Simulation summary

Sn substituting for Bi in a sheet of MnBi2Te4 (12.5% Sn) was studied in r²SCAN, where its total magnetic moment per cell equals 19 Bohr magnetons and its maximum local spin moment equals 4.374 Bohr magnetons. Within r²SCAN, Co_Ru (site 1 of 2) in β-P4Ru (P-1, triclinic) (on 1 of 6 sublattice sites) is found to have a total magnetic moment per cell of 1 Bohr magnetons and a maximum local spin moment of 0.832 Bohr magnetons. Within GGA-PBEsol, neutral N_i in GeN4Si2 (Cc, monoclinic) (simulation box of 28 atoms) is found to have a total magnetic moment per cell of 1 Bohr magnetons and a maximum local spin moment of 0.298 Bohr magnetons. Within r2SCAN+rVV10, neutral S_W in ordered W0.5Mo0.5SSe (P3m1, trigonal) (simulation box of 24 atoms) (remark: doubtful: the moment doesn't fit the electron count, so bands are partly filled on this k-mesh) is found to have a total magnetic moment per cell of 0.501 Bohr magnetons and a maximum local spin moment of 0.089 Bohr magnetons. Neutral Va_S in Hf3SSe5 (P3m1, trigonal) (simulation box of 36 atoms) was studied in r2SCAN+D3(BJ) (remark: doubtful: the moment doesn't fit the electron count, so bands are partly filled on this k-mesh), where its total magnetic moment per cell equals 1.75 Bohr magnetons and its maximum local spin moment equals 0.250 Bohr magnetons. Within GGA-PBEsol, N_O (site 4 of 4) in CuMgO2 (P21/m, monoclinic) (12.5% N-doped) (remark: doubtful: the moment doesn't fit the electron count, so bands are partly filled on this k-mesh) is found to have a total magnetic moment per cell of 1.22 Bohr magnetons and a maximum local spin moment of 0.469 Bohr magnetons. Nb_Ti in ordered Zr0.5Ti0.5O2 (I-4m2, tetragonal) (1-in-5 doping, with -1% equibiaxial strain parallel to (001)) was studied in LDA (remark: doubtful), where its total magnetic moment per cell equals 0.111 Bohr magnetons and its maximum local spin moment equals 0.017 Bohr magnetons. Within GGA-PBE, neutral Va_Sc (site 2 of 3) in Al2N6Sc3Y (P3m1, trigonal) (simulation box of 48 atoms) (remark: doubtful: the moment doesn't fit the electron count, so bands are partly filled on this k-mesh) is found to have a total magnetic moment per cell of 1.125 Bohr magnetons and a maximum local spin moment of 0.142 Bohr magnetons. As_Se (site 2 of 2) in Cd3S2Se (P3m1, trigonal) (on 1 of 6 sublattice sites) was studied in PBE+D3(BJ) (remark: doubtful: the moment doesn't fit the electron count, so bands are partly filled on this k-mesh), where its total magnetic moment per cell equals 0.556 Bohr magnetons and its maximum local spin moment equals 0.264 Bohr magnetons. A neutral O vacancy (6-fold site) in KBa3Ru2O9 (P63/mmc) (30-atom cell) was studied in LDA (remark: doubtful: the moment doesn't fit the electron count, so bands are partly filled on this k-mesh), where its total magnetic moment per cell equals 8.592 Bohr magnetons and its maximum local spin moment equals 1.524 Bohr magnetons. Within GGA-PBE, In_Ti (site 1 of 2) in ordered Hf0.25Ti0.75O2 (C222, orthorhombic) (on 1 of 9 sublattice sites) is found to have a total magnetic moment per cell of 1 Bohr magnetons and a maximum local spin moment of 0.557 Bohr magnetons. Neutral Va_Ni (16-fold site) in AuBe5-type Ni5Zr (simulation box of 24 atoms) was studied in LDA, where its total magnetic moment per cell equals 0.000 Bohr magnetons and its maximum local spin moment equals 0.000 Bohr magnetons. Within GGA-PBE, neutral Cu_i in ordered Hf0.25Zr0.25Ti0.5O2 (P2, monoclinic) (simulation box of 36 atoms) (remark: doubtful) is found to have a total magnetic moment per cell of 0.474 Bohr magnetons and a maximum local spin moment of 0.085 Bohr magnetons. Neutral Va_Mo (site 3 of 3) in ordered W0.25Mo0.75S2 (Pmm2, orthorhombic) (simulation box of 24 atoms) was studied in PBE+D3(BJ) (remark: doubtful: the moment doesn't fit the electron count, so bands are partly filled on this k-mesh), where its total magnetic moment per cell equals 1.814 Bohr magnetons and its maximum local spin moment equals 0.191 Bohr magnetons. Within LDA, neutral Va_N (site 4 of 4) in Ge3N4 (P31c, trigonal) (simulation box of 28 atoms) (remark: doubtful: the moment doesn't fit the electron count, so bands are partly filled on this k-mesh) is found to have a total magnetic moment per cell of 0.556 Bohr magnetons and a maximum local spin moment of 0.113 Bohr magnetons. Within TASK, Zn_Li (6-fold site) in Li2MoO6Ti (R3, rhombohedral) (25% Zn-doped) (remark: doubtful) is found to have a total magnetic moment per cell of 1 Bohr magnetons and a maximum local spin moment of 0.689 Bohr magnetons. Neutral H_i in C2GePb (P-4m2, tetragonal) (simulation box of 32 atoms) was studied in revPBE+D3(BJ), where its total magnetic moment per cell equals 1 Bohr magnetons and its maximum local spin moment equals 0.412 Bohr magnetons. Neutral Va_Ge in ordered Si0.5Ge0.5 (Imm2, orthorhombic) (biaxial ε∥ = -1.2% on (110), 32 atoms/cell) was studied in GGA-PBE (remark: doubtful: the moment doesn't fit the electron count, so bands are partly filled on this k-mesh), where its total magnetic moment per cell equals 0.515 Bohr magnetons and its maximum local spin moment equals 0.042 Bohr magnetons. Neutral Va_Sn in ordered Sn0.5Ge0.5O2 (Pmn21, orthorhombic) (simulation box of 24 atoms) was studied in LDA, where its total magnetic moment per cell equals 3.94 Bohr magnetons and its maximum local spin moment equals 0.577 Bohr magnetons. F substituting for O (site 2 of 2) in layered Li2MnO3 (C2/m) (1 in 18) was studied in GGA-PBEsol, where its total magnetic moment per cell equals 1 Bohr magnetons and its maximum local spin moment equals 2.880 Bohr magnetons. Bi_Ge in ordered Sn0.25Ge0.5Si0.25O2 (C2, monoclinic) (on 1 of 4 sublattice sites) was studied in GGA-PBE, where its total magnetic moment per cell equals 1 Bohr magnetons and its maximum local spin moment equals 0.287 Bohr magnetons. Within GGA-PBEsol, neutral Cd_Sn in ordered Cd0.5Zn1.5SnO4 (Imm2, orthorhombic) (simulation box of 28 atoms) (remark: doubtful: the moment doesn't fit the electron count, so bands are partly filled on this k-mesh) is found to have a total magnetic moment per cell of 1.69 Bohr magnetons and a maximum local spin moment of 0.284 Bohr magnetons. Cu_Zn in N2SiZn (R3m, rhombohedral) (on 1 of 7 sublattice sites) was studied in revPBE+D3(BJ), where its total magnetic moment per cell equals 1 Bohr magnetons and its maximum local spin moment equals 0.340 Bohr magnetons. Within LDA, Al_Ge in Ge2Te5Y2 (P-3m1, trigonal) (on 1 of 8 sublattice sites) (remark: doubtful) is found to have a total magnetic moment per cell of 0.335 Bohr magnetons and a maximum local spin moment of 0.102 Bohr magnetons. Within GGA-PBEsol, neutral Va_Ga in ordered In0.75Ga0.25P (R3m, rhombohedral) (simulation box of 32 atoms) (remark: doubtful) is found to have a total magnetic moment per cell of 0.243 Bohr magnetons and a maximum local spin moment of 0.024 Bohr magnetons. Cd_In in AlGaInN3 (Imm2, orthorhombic) (on 1 of 5 sublattice sites) was studied in GGA-PBEsol, where its total magnetic moment per cell equals 0.912 Bohr magnetons and its maximum local spin moment equals 0.141 Bohr magnetons. Within r2SCAN+rVV10, Si_Al in Al2LaO6Y (R32, rhombohedral) (on 1 of 8 sublattice sites) (remark: doubtful) is found to have a total magnetic moment per cell of 0.000 Bohr magnetons and a maximum local spin moment of 0.000 Bohr magnetons. Se_Br in BrClV (Cm, monoclinic) (on 1 of 12 sublattice sites) was studied in PBE+D3(BJ), where its total magnetic moment per cell equals 1 Bohr magnetons and its maximum local spin moment equals 2.339 Bohr magnetons. Within GGA-PBEsol, In substituting for Ge (site 3 of 3) in Sn2Ge3Si3 (P3m1) (1 in 12) (remark: doubtful) is found to have a total magnetic moment per cell of 0.244 Bohr magnetons and a maximum local spin moment of 0.013 Bohr magnetons. Neutral Va_C in alpha-cristobalite-like CO2 (simulation box of 24 atoms) was studied in r²SCAN, where its total magnetic moment per cell equals 4 Bohr magnetons and its maximum local spin moment equals 0.705 Bohr magnetons. Within LDA, P_Se (site 2 of 3) in Hf2Se6Zr (P-3m1, trigonal) (4.17% P-doped) (remark: doubtful) is found to have a total magnetic moment per cell of 0.007 Bohr magnetons and a maximum local spin moment of 0.001 Bohr magnetons. Within rVV10, Sn substituting for Bi (site 1 of 2) in GeBi2Sb2Se7 (P3m1) (1 in 6) (remark: doubtful) is found to have a total magnetic moment per cell of 0.329 Bohr magnetons and a maximum local spin moment of 0.042 Bohr magnetons.